{"formula": "the reaction MoCl5* + SiCl3* → MoCl4* + SiCl4* on Si-terminated Mo3Si(110)", "xc": "harmonic transition-state theory on optB88-vdW//rev-vdW-DF2", "remark": "the same calculation in rev-vdW-DF2 missed its lab check on barriers", "log10(kf/s⁻¹) at 200 °C, per site at unit coverages": 5.9, "log10(kf/s⁻¹) at 300 °C, per site at unit coverages": 7.1, "log10(kf/s⁻¹) at 400 °C, per site at unit coverages": 7.9}
{"formula": "CCHCO* dissociation into CHC* and CO* on Ru(10-15)", "xc": "harmonic transition-state theory on optB88-vdW//rev-vdW-DF2", "remark": "the same calculation in rev-vdW-DF2 missed its lab check on barriers", "log₁₀ of the forward rate constant kf (s⁻¹) at 200 °C": 11.7, "log₁₀ of the forward rate constant kf (s⁻¹) at 300 °C": 12.1, "log₁₀ of the forward rate constant kf (s⁻¹) at 400 °C": 12.3, "log10 kb (s⁻¹ per site, unit coverages) at 300 °C": 1.9}
{"formula": "reaction MoO2(acac)2* + O* → MoO2(acac)* + CH3C(O)2CHC(CH3)O* on Mo(321)", "case": "acac: acetylacetonate", "xc": "harmonic transition-state theory on optB88-vdW//rev-vdW-DF2", "remark": "the same calculation in rev-vdW-DF2 missed its lab check on barriers; the barrier may be far too high, as the path may not begin at the reactant's lowest pose; only an estimate, as no saddle converged", "log10(kf/s⁻¹) at 200 °C, per site at unit coverages": -9.8, "log10(kf/s⁻¹) at 300 °C, per site at unit coverages": -6.0, "log10(kf/s⁻¹) at 400 °C, per site at unit coverages": -3.2, "log10 kb (s⁻¹ per site, unit coverages) at 300 °C": -12.4}
{"formula": "the reaction Si2H6* + Cl* → SiH3SiH2* + HCl* on Rh(111) precovered with 6.0 Cl per nm²", "case": "1.01 nm² cell", "xc": "harmonic transition-state theory on optB88-vdW//rev-vdW-DF2", "remark": "the same calculation in rev-vdW-DF2 missed its lab check on clean surfaces' barriers; it may split as it lands; the path may rise further; only an estimate, as no saddle converged", "log10(kf/s⁻¹) at 200 °C, per site at unit coverages": 8.2, "log10(kf/s⁻¹) at 300 °C, per site at unit coverages": 8.7, "log10(kf/s⁻¹) at 400 °C, per site at unit coverages": 9.1}
{"formula": "H2O2* → OOH* + H* on Ir(111)", "xc": "harmonic transition-state theory on optB88-vdW//rev-vdW-DF2", "remark": "the same calculation in rev-vdW-DF2 missed its lab check on barriers; further bonds break past the saddle", "log₁₀ of the forward rate constant kf (s⁻¹) at 200 °C": 8.1, "log₁₀ of the forward rate constant kf (s⁻¹) at 300 °C": 8.8, "log₁₀ of the forward rate constant kf (s⁻¹) at 400 °C": 9.4, "log10 kb (s⁻¹ per site, unit coverages) at 300 °C": 7.2, "log10 of the reactive sticking probability at 300 °C": -1.3}
{"formula": "reaction Ta((CH3)3CNH)(NH3)* → Ta((CH3)3CNH)(NH2)* + H* on N-terminated ε-TaN(10-11)", "xc": "harmonic transition-state theory on rev-vdW-DF2", "remark": "this method missed its lab check on barriers; the barrier may be too low, as DFT didn't follow the whole path", "log₁₀ of the forward rate constant kf (s⁻¹) at 200 °C": 8.6, "log₁₀ of the forward rate constant kf (s⁻¹) at 300 °C": 9.3, "log₁₀ of the forward rate constant kf (s⁻¹) at 400 °C": 9.7, "log10 kb (s⁻¹ per site, unit coverages) at 300 °C": -3.0}
{"formula": "the reaction SiH2N(CH3)2* → N(CH3)2* + SiH2* on Si/Ti-terminated C54-TiSi2(131) (axes a < b < c)", "xc": "harmonic transition-state theory on RPBE//rev-vdW-DF2", "log₁₀ of the forward rate constant kf (s⁻¹) at 200 °C": 10.9, "log₁₀ of the forward rate constant kf (s⁻¹) at 300 °C": 11.3, "log₁₀ of the forward rate constant kf (s⁻¹) at 400 °C": 11.6, "log10 kb (s⁻¹ per site, unit coverages) at 300 °C": 8.5}
{"formula": "cyclo[CH2CH2CH2CHCH](a) → cyclo[CH2CH2CHCHCH](a) + H(a) step on a RuAl(100) slab with Al termination", "xc": "harmonic transition-state theory on r2SCAN+rVV10//rev-vdW-DF2", "remark": "the same calculation in rev-vdW-DF2 missed its lab check on barriers", "log₁₀ of the forward rate constant kf (s⁻¹) at 200 °C": 4.0, "log₁₀ of the forward rate constant kf (s⁻¹) at 300 °C": 5.6, "log₁₀ of the forward rate constant kf (s⁻¹) at 400 °C": 6.7, "log10 kb (s⁻¹ per site, unit coverages) at 300 °C": 6.6, "log10 of the reactive sticking probability at 300 °C": -4.6}
{"formula": "CH3CH(CH3)NC(CH3)NC(CH2)CH3* → CH3CH(CH2)NC(CH3)NC(CH2)CH3* + H* on Cu(111)", "xc": "harmonic transition-state theory on r2SCAN+rVV10//rev-vdW-DF2", "remark": "the same calculation in rev-vdW-DF2 missed its lab check on barriers", "log₁₀ of the forward rate constant kf (s⁻¹) at 200 °C": 0.9, "log₁₀ of the forward rate constant kf (s⁻¹) at 300 °C": 2.9, "log₁₀ of the forward rate constant kf (s⁻¹) at 400 °C": 4.3, "log10 kb (s⁻¹ per site, unit coverages) at 300 °C": 6.8}